DFT results

formula  case  functional  remark  ΔE_B(O 1s) vs. O bonded to C in gas-phase molybdenum hexacarbonyl [eV]  final-state (screening) part of the O 1s shift (relative to O bonded to C in gaseous hexacarbonylmolybdenum) [eV]
bare hexagonal La2O3(0001)  O atom (bonded to C, and to 3 La of the surface) of intact adsorbed Mo(CO)6, coverage 0.83 per nm²  r2SCAN ΔSCF on r2SCAN+rVV10 geometries  not checked against measurements; a bond of the surface opens; a little less sure, as it converged slowly  -4.17  -1.34